Simulation summary

The 119Sn Mössbauer parameters of Mg₂PdSn (P6₃/mmc, #194) was studied in r²SCAN, where its isomer shift (IS) at the Sn site relative to CaSnO₃ or SnO₂ equals 1.78 mm/s, its Sn quadrupole splitting equals -1.93 mm/s, its electric field gradient Vzz at Sn equals 23.3 ×10²¹ V/m² and its EFG asymmetry parameter η at the Sn site equals 0.00.